Calculated properties

formula  system  functional  remark  result
F/Si(100)-(2×1) with F-Si-Si-F dimers  etch step (*Si)2(*SiF)SiF + H2O(g) → (*Si)2SiF(OH) + *SiHF (H2O breaking the Si-Si dimer bond), 1.18 nm² cell  transition-state theory on rev-vdW-DF2//r²SCAN+rVV10  r2SCAN+rVV10 missed its lab check on barriers  common logarithm of the rate in s⁻¹ per empty site for crossing the barrier from the gas at 1 Torr and 25 °C -8.1; common logarithm of the rate in s⁻¹ per empty site for crossing the barrier from the gas at 1 Torr and 250 °C -3.6; common logarithm of the rate in s⁻¹ per empty site for crossing the barrier from the gas at 1 Torr and 600 °C -1.1; log base 10 of the per-second reaction rate constant of the adsorbed species at 25 °C -5.1; log base 10 of the per-second reaction rate constant of the adsorbed species at 250 °C 2.1; log base 10 of the per-second reaction rate constant of the adsorbed species at 600 °C 5.9
regular O atom near the a-Al$_2$O$_3$/a-InGaZn$_4$O$_7$ interface  0.2 Å into the amorphous Al2O3 from interface 1, total charge +1, reaction: O-H → H on another O, sought towards the channel's middle  r²SCAN + transition-state theory with a kT/h prefactor  one path at one site in one model; not checked against measurements  log10 k_−1 (k_−1 in s⁻¹, reverse step, ZPE-corrected) at 125 °C -1.0; log10 k_−1 (k_−1 in s⁻¹, reverse step, ZPE-corrected) at 400 °C 4.9
isolated slab with 8 metal-atom layers built from bulk P21/c ZrO$_2$ in the (110) orientation  with 1 × (O added as a peroxide) on each face per 39 Å² cell  HSE06 on r²SCAN+rVV10 geometries  not checked against measurements  specific surface energy (mean of both faces, relative to the crystal and free O2 at 0 K) 1.53 J m⁻²; relative energy (references: bulk monoclinic P21/c and free O$_2$, 0 K) 459.9 meV per cation; peroxide formation energy per added O, referenced to the clean slab and O$_2$ (negative = exothermic) 0.382 eV; abs(E$_{vac}$(top face) − E$_{vac}$(bottom face)) 0.00 eV; ionisation potential shift relative to the clean slab (measured from the bulk valence band maximum, averaged over the two faces) 0.51 eV
CH$_3$NCH* → CH$_3$* + HCN* on Si/Ti-terminated Ti$_5$Si$_3$(0001)  -  harmonic transition-state theory on optB88-vdW//rev-vdW-DF2  the same calculation in rev-vdW-DF2 missed its lab check on barriers; the program warned about an electronic state; its magnetic state may differ from rev-vdW-DF2's  log10 of the reverse rate constant in s⁻¹ at 300 °C, per site at unit coverages -10.6